Relaxed structures from a DFT study of PtAl2 (Fm-3m); fluorite-type structure, in compression along [111]

They can include metastable forms, forms that only their symmetry keeps from distorting, and reference structures, such as a clean host or a free molecule. Many lattices were held, and may come from another functional.

The crystal (PtAl2), relaxed in r2SCAN with its compressive strain held at 0.8% and its other strains free:
{"group": "R-3m", "cell": {"a": 4.183, "c": 10.136}, "sites": [["Al", "6c", 0, 0, 0.2511], ["Pt", "3a", 0, 0, 0]]}

The crystal (PtAl2), relaxed in r2SCAN with its compressive strain held at 2% and its other strains free:
{"group": "R-3m", "cell": {"a": 4.2, "c": 10.013}, "sites": [["Al", "6c", 0, 0, 0.2529], ["Pt", "3a", 0, 0, 0]]}

The crystal (PtAl2), relaxed in r2SCAN with its compressive strain held at 4% and its other strains free:
{"group": "R-3m", "cell": {"a": 4.229, "c": 9.809}, "sites": [["Al", "6c", 0, 0, 0.2559], ["Pt", "3a", 0, 0, 0]]}

The crystal (PtAl2), relaxed in r2SCAN with its compressive strain held at 6% and its other strains free:
{"group": "R-3m", "cell": {"a": 4.257, "c": 9.604}, "sites": [["Al", "6c", 0, 0, 0.2592], ["Pt", "3a", 0, 0, 0]]}

The crystal (PtAl2), relaxed in r2SCAN with its compressive strain held at 8% and its other strains free:
{"group": "R-3m", "cell": {"a": 4.287, "c": 9.4}, "sites": [["Al", "6c", 0, 0, 0.263], ["Pt", "3a", 0, 0, 0]]}

The crystal (PtAl2), relaxed in r2SCAN with its compressive strain held at 10% and its other strains free:
{"group": "R-3m", "cell": {"a": 4.316, "c": 9.196}, "sites": [["Al", "6c", 0, 0, 0.2672], ["Pt", "3a", 0, 0, 0]]}

The crystal (PtAl2), relaxed in r2SCAN with its compressive strain held at 12% and its other strains free:
{"group": "R-3m", "cell": {"a": 4.345, "c": 8.991}, "sites": [["Al", "6c", 0, 0, 0.2717], ["Pt", "3a", 0, 0, 0]]}

The crystal (PtAl2), relaxed in r2SCAN with its compressive strain held at 14% and its other strains free:
{"group": "R-3m", "cell": {"a": 4.375, "c": 8.787}, "sites": [["Al", "6c", 0, 0, 0.2764], ["Pt", "3a", 0, 0, 0]]}

The crystal (PtAl2), relaxed in r2SCAN with its compressive strain held at 16% and its other strains free:
{"group": "R-3m", "cell": {"a": 4.404, "c": 8.583}, "sites": [["Al", "6c", 0, 0, 0.2817], ["Pt", "3a", 0, 0, 0]]}

The crystal (PtAl2), relaxed in r2SCAN with its compressive strain held at 18% and its other strains free:
{"group": "R-3m", "cell": {"a": 4.433, "c": 8.378}, "sites": [["Al", "6c", 0, 0, 0.2876], ["Pt", "3a", 0, 0, 0]]}

The crystal (PtAl2), relaxed in r2SCAN with its compressive strain held at 20% and its other strains free:
{"group": "R-3m", "cell": {"a": 4.46, "c": 8.174}, "sites": [["Al", "6c", 0, 0, 0.2939], ["Pt", "3a", 0, 0, 0]]}

The crystal (PtAl2), relaxed in r2SCAN with its compressive strain held at 24% and its other strains free:
{"group": "R-3m", "cell": {"a": 4.527, "c": 7.765}, "sites": [["Al", "6c", 0, 0, 0.3094], ["Pt", "3a", 0, 0, 0]]}

The crystal (PtAl2), relaxed in r2SCAN with its compressive strain held at 22% and its other strains free:
{"group": "R-3m", "cell": {"a": 4.487, "c": 7.97}, "sites": [["Al", "6c", 0, 0, 0.3009], ["Pt", "3a", 0, 0, 0]]}

The crystal (PtAl2), relaxed in PBEsol with its compressive strain held at 0.8% and its other strains free:
{"group": "R-3m", "cell": {"a": 4.18, "c": 10.131}, "sites": [["Al", "6c", 0, 0, 0.2511], ["Pt", "3a", 0, 0, 0]]}

The crystal (PtAl2), relaxed in PBEsol with its compressive strain held at 2% and its other strains free:
{"group": "R-3m", "cell": {"a": 4.198, "c": 10.008}, "sites": [["Al", "6c", 0, 0, 0.2529], ["Pt", "3a", 0, 0, 0]]}

The crystal (PtAl2), relaxed in PBEsol with its compressive strain held at 4% and its other strains free:
{"group": "R-3m", "cell": {"a": 4.228, "c": 9.804}, "sites": [["Al", "6c", 0, 0, 0.256], ["Pt", "3a", 0, 0, 0]]}

The crystal (PtAl2), relaxed in PBEsol with its compressive strain held at 6% and its other strains free:
{"group": "R-3m", "cell": {"a": 4.258, "c": 9.6}, "sites": [["Al", "6c", 0, 0, 0.2595], ["Pt", "3a", 0, 0, 0]]}

The crystal (PtAl2), relaxed in PBEsol with its compressive strain held at 8% and its other strains free:
{"group": "R-3m", "cell": {"a": 4.287, "c": 9.395}, "sites": [["Al", "6c", 0, 0, 0.2633], ["Pt", "3a", 0, 0, 0]]}

The crystal (PtAl2), relaxed in PBEsol with its compressive strain held at 10% and its other strains free:
{"group": "R-3m", "cell": {"a": 4.318, "c": 9.191}, "sites": [["Al", "6c", 0, 0, 0.2676], ["Pt", "3a", 0, 0, 0]]}

The crystal (PtAl2), relaxed in PBEsol with its compressive strain held at 12% and its other strains free:
{"group": "R-3m", "cell": {"a": 4.347, "c": 8.987}, "sites": [["Al", "6c", 0, 0, 0.2723], ["Pt", "3a", 0, 0, 0]]}

The crystal (PtAl2), relaxed in PBEsol with its compressive strain held at 14% and its other strains free:
{"group": "R-3m", "cell": {"a": 4.377, "c": 8.783}, "sites": [["Al", "6c", 0, 0, 0.2772], ["Pt", "3a", 0, 0, 0]]}

The crystal (PtAl2), relaxed in PBEsol with its compressive strain held at 16% and its other strains free:
{"group": "R-3m", "cell": {"a": 4.409, "c": 8.578}, "sites": [["Al", "6c", 0, 0, 0.2832], ["Pt", "3a", 0, 0, 0]]}

The crystal (PtAl2), relaxed in PBEsol with its compressive strain held at 18% and its other strains free:
{"group": "R-3m", "cell": {"a": 4.441, "c": 8.374}, "sites": [["Al", "6c", 0, 0, 0.2896], ["Pt", "3a", 0, 0, 0]]}

The crystal (PtAl2), relaxed in PBEsol with its compressive strain held at 20% and its other strains free:
{"group": "R-3m", "cell": {"a": 4.469, "c": 8.17}, "sites": [["Al", "6c", 0, 0, 0.2965], ["Pt", "3a", 0, 0, 0]]}

The crystal (PtAl2), relaxed in PBEsol with its compressive strain held at 22% and its other strains free:
{"group": "R-3m", "cell": {"a": 4.5, "c": 7.966}, "sites": [["Al", "6c", 0, 0, 0.3038], ["Pt", "3a", 0, 0, 0]]}

The crystal (PtAl2), relaxed in PBEsol with its compressive strain held at 24% and its other strains free:
{"group": "R-3m", "cell": {"a": 4.543, "c": 7.761}, "sites": [["Al", "6c", 0, 0, 0.3121], ["Pt", "3a", 0, 0, 0]]}

The crystal (PtAl2), relaxed in PBEsol with its compressive strain held at 26% and its other strains free:
{"group": "R-3m", "cell": {"a": 4.595, "c": 7.557}, "sites": [["Al", "6c", 0, 0, 0.3196], ["Pt", "3a", 0, 0, 0]]}

The crystal (PtAl2), relaxed in PBEsol with its compressive strain held at 28% and its other strains free:
{"group": "R-3m", "cell": {"a": 4.647, "c": 7.353}, "sites": [["Al", "6c", 0, 0, 0.3234], ["Pt", "3a", 0, 0, 0]]}

The crystal (PtAl2), relaxed in PBEsol with its compressive strain held at 30% and its other strains free:
{"group": "R-3m", "cell": {"a": 4.7, "c": 7.149}, "sites": [["Al", "6c", 0, 0, 0.3271], ["Pt", "3a", 0, 0, 0]]}

The crystal (PtAl2), relaxed in RPBE with its compressive strain held at 0.8% and its other strains free:
{"group": "R-3m", "cell": {"a": 4.238, "c": 10.27}, "sites": [["Al", "6c", 0, 0, 0.2511], ["Pt", "3a", 0, 0, 0]]}

The crystal (PtAl2), relaxed in RPBE with its compressive strain held at 2% and its other strains free:
{"group": "R-3m", "cell": {"a": 4.256, "c": 10.145}, "sites": [["Al", "6c", 0, 0, 0.2529], ["Pt", "3a", 0, 0, 0]]}

The crystal (PtAl2), relaxed in RPBE with its compressive strain held at 4% and its other strains free:
{"group": "R-3m", "cell": {"a": 4.285, "c": 9.938}, "sites": [["Al", "6c", 0, 0, 0.2561], ["Pt", "3a", 0, 0, 0]]}

The crystal (PtAl2), relaxed in RPBE with its compressive strain held at 6% and its other strains free:
{"group": "R-3m", "cell": {"a": 4.314, "c": 9.731}, "sites": [["Al", "6c", 0, 0, 0.2595], ["Pt", "3a", 0, 0, 0]]}

The crystal (PtAl2), relaxed in RPBE with its compressive strain held at 8% and its other strains free:
{"group": "R-3m", "cell": {"a": 4.344, "c": 9.524}, "sites": [["Al", "6c", 0, 0, 0.2633], ["Pt", "3a", 0, 0, 0]]}

The crystal (PtAl2), relaxed in RPBE with its compressive strain held at 10% and its other strains free:
{"group": "R-3m", "cell": {"a": 4.375, "c": 9.317}, "sites": [["Al", "6c", 0, 0, 0.2676], ["Pt", "3a", 0, 0, 0]]}

The crystal (PtAl2), relaxed in RPBE with its compressive strain held at 12% and its other strains free:
{"group": "R-3m", "cell": {"a": 4.403, "c": 9.11}, "sites": [["Al", "6c", 0, 0, 0.2722], ["Pt", "3a", 0, 0, 0]]}

The crystal (PtAl2), relaxed in RPBE with its compressive strain held at 14% and its other strains free:
{"group": "R-3m", "cell": {"a": 4.434, "c": 8.903}, "sites": [["Al", "6c", 0, 0, 0.2773], ["Pt", "3a", 0, 0, 0]]}

The crystal (PtAl2), relaxed in RPBE with its compressive strain held at 16% and its other strains free:
{"group": "R-3m", "cell": {"a": 4.466, "c": 8.696}, "sites": [["Al", "6c", 0, 0, 0.2831], ["Pt", "3a", 0, 0, 0]]}

The crystal (PtAl2), relaxed in RPBE with its compressive strain held at 18% and its other strains free:
{"group": "R-3m", "cell": {"a": 4.497, "c": 8.489}, "sites": [["Al", "6c", 0, 0, 0.2894], ["Pt", "3a", 0, 0, 0]]}

The crystal (PtAl2), relaxed in RPBE with its compressive strain held at 20% and its other strains free:
{"group": "R-3m", "cell": {"a": 4.526, "c": 8.282}, "sites": [["Al", "6c", 0, 0, 0.2962], ["Pt", "3a", 0, 0, 0]]}

The crystal (PtAl2), relaxed in RPBE with its compressive strain held at 24% and its other strains free:
{"group": "R-3m", "cell": {"a": 4.608, "c": 7.868}, "sites": [["Al", "6c", 0, 0, 0.3123], ["Pt", "3a", 0, 0, 0]]}

The crystal (PtAl2), relaxed in RPBE with its compressive strain held at 23% and its other strains free:
{"group": "R-3m", "cell": {"a": 4.581, "c": 7.971}, "sites": [["Al", "6c", 0, 0, 0.3079], ["Pt", "3a", 0, 0, 0]]}

The crystal (PtAl2), relaxed in RPBE with its compressive strain held at 22% and its other strains free:
{"group": "R-3m", "cell": {"a": 4.559, "c": 8.075}, "sites": [["Al", "6c", 0, 0, 0.3036], ["Pt", "3a", 0, 0, 0]]}
